Fe12Pt2SiGe (I4/mmm) by LDA (remark: doubtful: it includes the strain energy of another functional's geometry) → E_form -0.07 eV atom⁻¹
Sb4Ga2Se6Te3 (Cm), sheet, 1 layer by PBE+D3(BJ) → E_form -0.19 eV atom⁻¹
Sb4Se3Te3 (Cm), 2D sheet, 1 layer by LDA → E_form -0.09 eV atom⁻¹
TaSiAs (P4/nmm) by r2SCAN → E_form -0.54 eV atom⁻¹